amorphous SiO2 with 4.1 OH per nm², reaction [C4H11O2Si]* + Mo(CO)6 → [C4H11O2Si]Mo(CO)5* + CO at a full inhibitor layer of butyltrihydroxysilane (bound by Si(nBu)(OH)3 + H* → SiC4H11O2* + H2O; 2.8 per nm²), 1.45 nm² cell, gas at 10 Pa / transition-state theory on rev-vdW-DF2//r2SCAN+rVV10 (remark: not checked against measurements; an unconfirmed saddle; one patch of a glass that a learned potential made; the slab has a lower form; with estimated vibrations) / Arrhenius activation energy of the reaction from the adsorbed state (250 °C): 1.39 eV / log10 of the rate constant of the reaction from the adsorbed state in s⁻¹ (250 °C): -1.0 / log10 of the reverse rate constant in s⁻¹ (250 °C): 8.6 / log10 of the reaction probability per collision (250 °C): -12.9